formula, case, theory, remark, "P_min (q = 0), lowest principal value of the elastic dipole tensor Pij (P > 0 for expansion) [eV]", intermediate eigenvalue of the elastic dipole tensor in charge state 0 (positive for lattice expansion) [eV], largest principal value of the elastic dipole tensor in charge state 0 (positive for lattice expansion) [eV]
α-Al2O3, "Al-site La paired with Al-site Ga, ground-state structure at each charge state q", r²SCAN, not checked against measurements, 22.1, 39.9, 40.4
4H-SiC, "C-site Cl paired with C-site B, ground-state structure at each charge state q", DD-r²SCAN, not checked against measurements, 21.2, 23.5, 28.2